Simulation summary

## orthorhombic AlInO2Cl2 (Pmm2, no. 25)
r2SCAN+D4 results
remark: doubtful: it includes the strain energy of another functional's geometry
energy relative to the composition-weighted average of InOCl and AlOCl in their Pmmn forms: 96.26 meV/atom